According to SOGGA, a neutral vacancy on the Al sublattice (V_Al) in AlZn3 in P4/mmm (32-atom cell, Al-rich) (remark: doubtful) has a defect formation enthalpy ΔHf of 0.45 eV.
At the PET-OMat-S (machine-learned potential) level, a neutral H interstitial (H_i) in BaIO6Rh in P312 (27-atom cell, from the pure elements) shows a defect formation enthalpy ΔHf of -0.19 eV.